Computed values

With PBE0-D3(BJ) on r2SCAN+rVV10 geometries, we obtain for one triplet O2 molecule in porous organosilicate glass (SiCOH) with two methyl groups to three Si (modelled as Si27C18O45H54) (at one cell's lowest site, centred 3.1 Å from the nearest atom of the undisturbed glass, closest contact O to H 2.83 Å) (remark: not checked against measurements; the glass is a bond-switching model; the search can miss sites where the gas takes an electron or reacts) a solution energy (relative to the free gas, negative if bound) of -0.18 eV.

Calculations on one Xe atom in a-SiCN:H (39 at.% H, Si$_{36}$N$_{22}$C$_{28}$H$_{54}$) (min.-energy site, 1 cell, d(center–nearest atom) = 2.06 Å in pristine glass, min. contact d(Xe···H) = 2.90 Å) with PBE0-D3(BJ) on r2SCAN+rVV10 geometries (remark: not checked against measurements; the glass is a bond-switching model) yield a solution energy (relative to the free gas, negative if bound) of -0.14 eV.

With DD-PBE0 on r2SCAN geometries, we obtain for interstitial Cu in amorphous As$_{2}$Se$_{3}$ (defect charge +1, E$_{F}$ at mid-gap, mean over cells (lowest-energy site in each)) (remark: not checked against measurements; a learned potential made the glass; the guest binds to a flaw of the glass in some cells) a formation energy with μ_Cu set to the energy of an isolated Cu atom of -3.35 eV.

With optB86b-vdW on r2SCAN geometries, we obtain for interstitial Mo in ZrB2 (P6/mmm) (remark: not checked against measurements; may not be converged with the cell's size; it pushes an atom of B off its site) a Mo defect formation energy (reference: elemental bulk Mo) of 11.94 eV.

Calculations on one He atom in amorphous SiBCN with 8% H (modelled as Si28B24N54C8H10) (at one cell's lowest site, centred 3.08 Å from the nearest atom of the undisturbed glass, closest contact He to H 3.08 Å) with rev-vdW-DF2 on r2SCAN+rVV10 geometries (remark: not checked against measurements; the glass is a bond-switching model) yield a solution energy (relative to the free gas, negative if bound) of -0.07 eV.

With DFT-r2SCAN, we obtain for Li$_\text{i}$ in Mo1 Si2 (I4/mmm, No. 139) (remark: not checked against measurements; may not be converged with the cell's size) a Li defect formation energy (reference: elemental bulk Li) of 3.39 eV.

With DFT-r2SCAN, we obtain for F$_\text{i}$ in N1 Ta1 (P$\bar{6}$m2, No. 187) (ground-state configuration, F adjacent to 3 Ta and 6 N, for HF reacting to give dissolved F and free H$_{2}$) (remark: not checked against measurements) a heat of solution without zero-point correction of 3.69 eV and an E$_{sol}$ (with ZPE) of 3.70 eV.

Calculations on sp²-bonded a-BN with one extra Al atom (defect charge +1, E$_{F}$ at mid-gap, mean over cells (lowest-energy site in each)) with DD-PBE0 on r2SCAN geometries (remark: not checked against measurements; the glass is a bond-switching model) yield a formation energy with μ_Al set to the energy of an isolated Al atom of -7.00 eV.

Calculations on interstitial Ga in amorphous Al$_{2}$O$_{3}$ (defect charge +3, E$_{F}$ at mid-gap, mean over cells (lowest-energy site in each)) with PBEsol on r2SCAN geometries (remark: not checked against measurements; a learned potential made the glass) yield a formation energy in the Ga-rich limit (bulk Ga reference) of 1.33 eV and a formation energy with μ_Ga set to the energy of an isolated Ga atom of -1.73 eV.

Calculations on Sn on Ta's site in Ta2N (P-31m) with RPBE on r2SCAN geometries (remark: not checked against measurements) yield a solution energy of Sn relative to bulk Sn and bulk Ta of 3.54 eV.

Calculations on one HCl molecule in hydrogenated amorphous carbon (a-C:H) with 36% H (modelled as C96H54) (at one cell's lowest site, centred 2.72 Å from the nearest atom of the undisturbed glass, closest contact H to H 2.26 Å) with r2SCAN+rVV10 (remark: not checked against measurements; the glass is a bond-switching model; for the intact gas, which may also react with the glass) yield a solution energy (relative to the free gas, negative if bound) of -0.49 eV and a ΔZPE of dissolution of 0.04 eV.

With DFT-r2SCAN, we obtain for an extra Ta atom in amorphous Ta50Si20N30 (relaxed from the largest voids, mean over sites) (remark: not checked against measurements; a learned potential made the glass) a formation energy in the Ta-rich limit (bulk Ta reference) of 0.04 eV.

Calculations on one H2 molecule in amorphous HfO$_{2}$ network (min.-energy site, 1 cell, d(center–nearest atom) = 1.44 Å in pristine glass, min. contact d(H···O) = 1.88 Å) with r2SCAN+rVV10 (remark: not checked against measurements; a learned potential made the glass; bonds of the glass change; for the intact gas, which may also react with the glass) yield a solution energy (relative to the free gas, negative if bound) of 0.58 eV and a ΔZPE of dissolution of 0.19 eV.

Calculations on H$_\text{i}$ in C1 V1 (Fm$\bar{3}$m, No. 225) (energetically preferred site, H with 1 neighboring C, referenced to H$_{2}$ gas) with PBEsol on rescaled r2SCAN geometries (remark: not checked against measurements; run without spin, though r2SCAN would give the crystal moments) yield a heat of solution without zero-point correction of 1.52 eV and a solution energy including r2SCAN zero-point energy of 1.67 eV.

With RPBE on rescaled r2SCAN geometries, we obtain for C$_\text{i}$ in Al1 Ru1 (Pm$\bar{3}$m, No. 221) (ground-state configuration, C adjacent to 2 Al and 4 Ru, for CH$_{4}$ reacting to give dissolved C and free H$_{2}$) (remark: not checked against measurements) a heat of solution without zero-point correction of 2.62 eV and a solution energy including r2SCAN zero-point energy of 2.10 eV.

Calculations on N trapped at a vacancy of Si in Pd2Si (P-62m) (the lowest of the inequivalent Si sites, N next to 1 Si and 3 Pd, host Si displaced off the lattice sites, including the vacancy's formation, N taken from N2 gas, removed Si referred to the pure element) with RPBE on rescaled r2SCAN geometries (remark: not checked against measurements; the whole cell distorts, so it may depend much on the cell's size) yield a heat of solution without zero-point correction of 3.89 eV and a solution energy including r2SCAN zero-point energy of 3.89 eV.

Calculations on interstitial Cs in amorphous InGaZnO$_{4}$ (defect charge +1, E$_{F}$ at mid-gap, mean over cells (lowest-energy site in each)) with DD-PBE0 on r2SCAN geometries (remark: not checked against measurements; a learned potential made the glass) yield a formation energy with μ_Cs set to the energy of an isolated Cs atom of -1.79 eV.

Calculations on interstitial Ag in amorphous Ta$_{36}$Si$_{14}$N$_{50}$ (inserted into the largest voids, then relaxed, average over sites) with PBEsol on r2SCAN geometries (remark: not checked against measurements; a learned potential made the glass; the glass settled further at some sites) yield a formation energy in the Ag-rich limit (bulk Ag reference) of 1.28 eV.

Calculations on an extra K atom in amorphous TiO2 (charge +1, Fermi level at mid-gap, mean over cells' lowest sites) with DD-PBE0 on r2SCAN geometries (remark: not checked against measurements; a learned potential made the glass) yield a formation energy with μ_K set to the energy of an isolated K atom of -3.90 eV.

Calculations on Cu$_\text{i}$ in C1 Ti1 (Fm$\bar{3}$m, No. 225) with PBEsol on r2SCAN geometries (remark: not checked against measurements; it pushes an atom of C off its site) yield a Cu defect formation energy (reference: elemental bulk Cu) of 5.37 eV.

With DFT-r2SCAN, we obtain for an extra Fe atom in amorphous SiO2 (charge 0, mean over cells' lowest sites) (remark: not checked against measurements; a learned potential made the glass) a formation energy in the Fe-rich limit (bulk Fe reference) of 3.18 eV and a formation energy with μ_Fe set to the energy of an isolated Fe atom of -1.44 eV.

Calculations on one NO molecule in amorphous Si$_{4}$O$_{5}$N$_{2}$ network (min.-energy site, 1 cell, d(center–nearest atom) = 2.79 Å in pristine glass, min. contact d(N···O) = 2.72 Å) with r2SCAN on r2SCAN+rVV10 geometries (remark: not checked against measurements; a learned potential made the glass; the search can miss sites where the gas takes an electron or reacts; a structure isn't fully relaxed) yield a solution energy (relative to the free gas, negative if bound) of 0.04 eV.

With optB86b-vdW on r2SCAN geometries, we obtain for Al$_\text{Ni}$ in Ni1 Si1 (Pnma, No. 62) (remark: not checked against measurements) a solution energy of Al relative to bulk Al and bulk Ni of 2.16 eV.

Calculations on one O atom captured by the Ti monovacancy in Al1 C1 Ti2 (P6$_{3}$/mmc, No. 194) (O adjacent to 3 Ti, after one lattice Al hops into the Ti vacancy, counting the cost of creating the vacancy, O$_{2}$ gas as O source, pure Ti as sink for the removed atom) with DFT-r2SCAN (remark: not checked against measurements) yield a heat of solution without zero-point correction of -0.18 eV and an E$_{sol}$ (with ZPE) of -0.16 eV.